Calculated properties

Within r2SCAN+rVV10, Rb2MnSiS4 (Fddd) is found to have a mean field temperature of 32 K and a Curie Weiss temperature of -34 K. Within DFT-r2SCAN, Na2MnTe2 (sodium manganese telluride) (Ibam, #72) is found to have a mean field temperature of 747 K and a Curie Weiss temperature of -775 K. Within r2SCAN+U, V4O5F7 (P1) is found to have a mean field temperature of 148 K, a Curie Weiss temperature of 119 K, a magnon bandwidth of 155 meV, a fastest magnon speed of 5.3 km/s and a slowest magnon speed of 0.64 km/s. Within r2SCAN+U, CaFe2F10 (calcium iron fluoride) (Pc, #7) is found to have a mean field temperature of 239 K, a Curie Weiss temperature of -220 K, a magnon bandwidth of 31 meV and a fastest magnon speed of 18 km/s.